Calculated properties

Formula & Symmetry & Case & Theory & Remark & Result \\
\hline
Pt$_{2}$NBr & No. 115 & - & PET-OMAD-S (machine-learned potential) & - & bulk modulus B$_{0}$ 122 GPa \\
Ta$_{4}$HfC$_{5}$ & No. 71 & ε_[001] = +1%, uniaxial & MACE-MPA-0 (machine-learned potential) & - & strain-induced change in total energy 1.875 meV per atom; applied uniaxial stress (σ > 0 for tension) 5.270 GPa \\
Sb$_{2}$RuFeO$_{6}$ & No. 25 & - & LAK & doubtful: it includes the strain energy of another functional's geometry & heat of formation -1.22 eV/atom \\
TiN & - & pressurized to 12 GPa & PBE & without LO-TO splitting & highest-frequency Γ mode without LO–TO splitting 550 cm⁻¹ \\